DFT results

With r²SCAN, we obtain for SrBe2N2 in I4/mcm a D_calc of 3.74 g/cc, an E_compound − E_competing phases of -124 meV per atom and a cohesive energy of 5.01 eV per atom.
As measured, GaNaO2 (Pna21) has a density of 3.91 g/cm³ (β-NaFeO2 type). With r2SCAN+rVV10, we obtain for β-GaNaO2 a D_calc of 4.00 g/cc, an E_compound − E_competing phases of 10 meV per atom and a cohesive energy of 4.56 eV per atom.
With vdW-DF3-opt2, we obtain for DyHO in R-3m a D_calc of 7.92 g/cc and an E_compound − E_competing phases of 11 meV per atom.
In the lab, La2Hf2O7 (pyrochlore, Fd-3m) shows a density of 7.84 g/cm³. With r²SCAN, we obtain for La2Hf2O7 in P21/c a D_calc of 6.95 g/cc, an E_compound − E_competing phases of 171 meV per atom and a cohesive energy of 7.36 eV per atom.